Computed values

r²SCAN run on Sr3Mg6In5 in Immm, No. 71 finished: ε2^inter(0.5 eV) = 43, ε2^inter(0.75 eV) = 29, ε2^inter(1 eV) = 30, ε2^inter(1.25 eV) = 32, ε2^inter(1.5 eV) = 37, ε2^inter(2 eV) = 28